## GaNa4I5 [C2/m, #12]
PET-OMat-S (machine-learned potential) results
formation energy: -1.2 eV per atom

## Ru3CuAl8 [Immm]
r2SCAN+SOC results
remark: doubtful: it includes the strain energy of another functional's geometry
formation energy: -0.6 eV per atom

## Zn2CdHgTe3Se [Cm]
SevenNet-0+D3(BJ) (machine-learned potential) results
formation energy: -0.4 eV per atom

## PtBiSb [P213]
HSE results
remark: doubtful: it includes the strain energy of another functional's geometry
formation energy: -0.5 eV per atom

## Ag2PtY [I4/mmm, #139]
r2SCAN+SOC results
formation energy: -0.6 eV per atom

## Sn2AgLa2 [P4/mbm, #127]
GGA-PBEsol results
formation energy: -0.6 eV per atom

## GaPd2LaGe [P4/nmm, #129]
PET-OMat-S (machine-learned potential) results
formation energy: -0.8 eV per atom

## Ti3C [Immm, #71]
GGA-PBEsol results
formation energy: -0.5 eV per atom